Simulation summary

- Pt₃Zn₃SnSb in #25, biaxial ε_∥ = -0.75%, (100) plane: DFT (PBE) volume per atom 17.4 Å^3/atom